Computed values

## cubic CoCu in Fd-3m, No. 227
LDA results
net moment: 0.73 μB per atom

## tetragonal Li5ZrNAs2 in P4/mmm, No. 123
LDA results
remark: doubtful: the k-mesh, or the interpolation on it, may be too coarse
density of states within about 0.2 eV of the Fermi level: 0.107 states/eV per atom

## trigonal Pb3SeTe2 in P-3m1, No. 164
PET-OMAD-S (machine-learned potential) results
volume: 31.7 Å³ per atom

## monoclinic Pb7GeO8 in Cm, No. 8, +2% (001) biaxial strain
rev-vdW-DF2 results
volume: 18.9 Å³ per atom

## tetragonal AgAlHf2O6 in P4/mmm, No. 123
MACE-MPA-0 (machine-learned potential) results
lowest optical phonon at the zone centre (negative if imaginary): -334.7 cm⁻¹

## niobium(IV) sulfide, isolated sheet, lattice fixed to that of NbSe2
GGA-PBEsol results
remark: without LO-TO splitting
top optical phonon: 371 cm⁻¹

## pyrochlore lutetium dititanate, -2% (001) biaxial strain
GGA-PBEsol results
energy relative to the unstrained cell: 12.45 meV/atom
mean in-plane stress, positive in tension: -8.894 GPa

## tetragonal GaBAs2 in P-4m2, No. 115
GGA-PBE results
remark: without LO-TO splitting
top optical phonon: 593 cm⁻¹